At the ωB97M-V//r²SCAN+rVV10 level, amorphous SiO₂ bearing 4.1 Si-CH₃ per nm², with adsorbed SiH₂I₂ (non-dissociative adsorption, θ = 0.69 nm⁻²) (remark: not checked against measurements; one small patch, and a learned potential made the glass) shows an adsorbate binding energy E_b (more negative = stronger binding) of -0.61 eV.